Calculated properties

KCeZnSe3 (Cmcm) / r²SCAN+rVV10 / EFG V_zz (K) -0.40 ×10²¹ V/m² / EFG asymmetry parameter η at the K site 0.12 / magnitude of e²qQ/h at the K site 0.579 MHz / highest K NQR frequency 0.290 MHz / EFG V_zz (Zn) -4.21 ×10²¹ V/m² / EFG asymmetry parameter η at the Zn site 0.23